Compound & System & Functional & Remark & Fraction of the CBM probability density in layer 5 from the bottom [%] & Fraction of the CBM probability density in layer 6 from the bottom [%] \\
\hline
a 6-layer stack of BN in Ab Bc Ab Ca Ab Bc stacking & sites lettered from the bottom, anions in capitals & HSE06 on r²SCAN+rVV10 geometries & not checked against measurements & 14 & 9 \\